{"compound": "Hg₈SeTe₇", "space_group": "P4̄2m, tetragonal", "method": "Stillinger-Weber (force field)", "elastic tensor component C44 [GPa]": 18.03, "Poisson's ratio from the Hill-averaged bulk and shear moduli": 0.346, "polycrystalline longitudinal sound velocity [km s⁻¹]": 2.789, "polycrystalline shear wave velocity [km s⁻¹]": 1.351, "elastic Debye temperature θ_D [K]": 141.0}
{"compound": "AlGaNi₂", "space_group": "Fm3̄m, cubic", "method": "r2SCAN", "elastic tensor component C44 [GPa]": 120.4, "Poisson's ratio from the Hill-averaged bulk and shear moduli": 0.337}
{"compound": "ZnHg₂SSe₂", "space_group": "P3m1, trigonal", "method": "PBEsol", "elastic tensor component C44 [GPa]": 15.40, "Poisson's ratio from the Hill-averaged bulk and shear moduli": 0.363, "polycrystalline longitudinal sound velocity [km s⁻¹]": 3.325, "polycrystalline shear wave velocity [km s⁻¹]": 1.543, "elastic Debye temperature θ_D [K]": 176.0}
{"compound": "Mg2AuAg", "space_group": "P4/mmm", "method": "PET-OMAD-S (machine-learned potential)", "elastic tensor component C44 [GPa]": 53.96, "Poisson's ratio from the Hill-averaged bulk and shear moduli": 0.325, "polycrystalline longitudinal sound velocity [km s⁻¹]": 3.726, "polycrystalline shear wave velocity [km s⁻¹]": 1.896, "elastic Debye temperature θ_D [K]": 244.1}
{"compound": "AlBaLiSb₂", "space_group": "I4̄m2, tetragonal", "method": "PBEsol", "elastic tensor component C44 [GPa]": 16.92, "Poisson's ratio from the Hill-averaged bulk and shear moduli": 0.275, "polycrystalline longitudinal sound velocity [km s⁻¹]": 3.702, "polycrystalline shear wave velocity [km s⁻¹]": 2.064, "elastic Debye temperature θ_D [K]": 227.7}
{"compound": "ZnGaIrCa", "space_group": "R3m, rhombohedral", "method": "PET-OMAD-S (machine-learned potential)", "elastic tensor component C44 [GPa]": 17.05, "Poisson's ratio from the Hill-averaged bulk and shear moduli": 0.344, "polycrystalline longitudinal sound velocity [km s⁻¹]": 3.529, "polycrystalline shear wave velocity [km s⁻¹]": 1.719, "elastic Debye temperature θ_D [K]": 210.7}
{"compound": "AlIn₄N₅", "space_group": "R3m, rhombohedral", "method": "PBEsol", "elastic tensor component C44 [GPa]": 48.75, "Poisson's ratio from the Hill-averaged bulk and shear moduli": 0.324, "Vickers hardness H_V from an empirical formula [GPa]": 8.730, "polycrystalline longitudinal sound velocity [km s⁻¹]": 5.894, "polycrystalline shear wave velocity [km s⁻¹]": 3.009, "elastic Debye temperature θ_D [K]": 411.9}
{"compound": "Al₂PdSe₄", "space_group": "P4̄2m, tetragonal", "method": "PET-OMAD-S (machine-learned potential)", "elastic tensor component C44 [GPa]": 13.39, "Poisson's ratio from the Hill-averaged bulk and shear moduli": 0.357}
{"compound": "RhIrCuW", "space_group": "I4̄m2, tetragonal", "method": "PET-OMat-S (machine-learned potential)", "elastic tensor component C44 [GPa]": 147.6, "Poisson's ratio from the Hill-averaged bulk and shear moduli": 0.309, "polycrystalline longitudinal sound velocity [km s⁻¹]": 5.147, "polycrystalline shear wave velocity [km s⁻¹]": 2.707, "elastic Debye temperature θ_D [K]": 373.1}
{"compound": "Ga₅In₃Sb₈", "space_group": "P3m1, trigonal", "method": "PBEsol", "elastic tensor component C44 [GPa]": 20.15, "Poisson's ratio from the Hill-averaged bulk and shear moduli": 0.280, "Vickers hardness H_V from an empirical formula [GPa]": 3.667, "polycrystalline longitudinal sound velocity [km s⁻¹]": 3.760, "polycrystalline shear wave velocity [km s⁻¹]": 2.079, "elastic Debye temperature θ_D [K]": 220.0}
{"compound": "Cu₂BeGeSe₄", "space_group": "I4̄2m, tetragonal", "method": "PET-OMat-S (machine-learned potential)", "elastic tensor component C44 [GPa]": 42.61, "Poisson's ratio from the Hill-averaged bulk and shear moduli": 0.289, "polycrystalline longitudinal sound velocity [km s⁻¹]": 4.487, "polycrystalline shear wave velocity [km s⁻¹]": 2.443, "elastic Debye temperature θ_D [K]": 294.7}
{"compound": "TaTiSi", "space_group": "I4/mmm", "method": "PET-OMat-S (machine-learned potential)", "elastic tensor component C44 [GPa]": 98.88, "Poisson's ratio from the Hill-averaged bulk and shear moduli": 0.273, "polycrystalline longitudinal sound velocity [km s⁻¹]": 5.637, "polycrystalline shear wave velocity [km s⁻¹]": 3.149, "elastic Debye temperature θ_D [K]": 416.8}
{"compound": "CaZr2Pd2", "space_group": "I4/mmm", "method": "PET-OMAD-S (machine-learned potential)", "elastic tensor component C44 [GPa]": 24.17, "Poisson's ratio from the Hill-averaged bulk and shear moduli": 0.393, "polycrystalline longitudinal sound velocity [km s⁻¹]": 4.339, "polycrystalline shear wave velocity [km s⁻¹]": 1.820, "elastic Debye temperature θ_D [K]": 216.7}
{"compound": "Al₄Ga₂PdLa", "space_group": "P4/mmm, tetragonal", "method": "PET-MAD-S 1.6 (machine-learned potential)", "elastic tensor component C44 [GPa]": 62.28, "Poisson's ratio from the Hill-averaged bulk and shear moduli": 0.233, "polycrystalline longitudinal sound velocity [km s⁻¹]": 5.406, "polycrystalline shear wave velocity [km s⁻¹]": 3.191, "elastic Debye temperature θ_D [K]": 395.8}
{"compound": "NiPtSi", "space_group": "P4₂/mmc, tetragonal", "method": "MACE-MPA-0 (machine-learned potential)", "elastic tensor component C44 [GPa]": 53.62, "Poisson's ratio from the Hill-averaged bulk and shear moduli": 0.365, "polycrystalline longitudinal sound velocity [km s⁻¹]": 4.716, "polycrystalline shear wave velocity [km s⁻¹]": 2.176, "elastic Debye temperature θ_D [K]": 301.1}
{"compound": "Cd2SPo", "space_group": "I-42d", "method": "PET-MAD-S 1.6 (machine-learned potential)", "elastic tensor component C44 [GPa]": 19.12, "Poisson's ratio from the Hill-averaged bulk and shear moduli": 0.365, "polycrystalline longitudinal sound velocity [km s⁻¹]": 3.193, "polycrystalline shear wave velocity [km s⁻¹]": 1.471, "elastic Debye temperature θ_D [K]": 157.0}